{"formula": "HfMn5O6", "sg": "P-6, no. 174", "xc": "DFT-LDA", "remark": "not the ground state; doubtful: it includes the strain energy of another functional's geometry", "E_form [eV per atom]": -1.49}
{"formula": "MgV2O2F8", "sg": "C2/m, no. 12", "case": "isolated sheet, number of layers: 1", "xc": "r²SCAN+D3(BJ)", "E_form [eV per atom]": -3.08}